Simulation summary

| compound | space group | case | method | remark | highest-frequency Γ mode without LO–TO splitting [cm^-1] |
|---|---|---|---|---|---|
| ScTaP2 | R-3m | - | r2SCAN | without LO-TO splitting | 381 |
| Ba$_{2}$S$_{4}$Si | Ama2 | - | r2SCAN | without LO-TO splitting | 523 |
| GeLi$_{2}$Se$_{3}$ | Imm2 | - | r2SCAN | without LO-TO splitting | 363 |
| Li2HgSiSe4 | I-4 | - | r2SCAN | without LO-TO splitting | 407 |
| ordered Ba$_{0.8}$Ca$_{0.2}$Te | R-3m | - | PET-OMat-S (machine-learned potential) | without LO-TO splitting | 175 |
| Ge$_{4}$PbSn | Imm2 | at 3 GPa | optB88-vdW | without LO-TO splitting | 249 |
| ordered Sc$_{0.2}$Ga$_{0.4}$Al$_{0.4}$N | R3m | -0.5% biaxial strain in the (0001) plane | HSE06 | without LO-TO splitting | 821 |
| B$_{2}$CLaRh$_{2}$ | I4/mmm | on the lattice of LaRh2B2N | MACE-MPA-0 (machine-learned potential) | without LO-TO splitting | 1250 |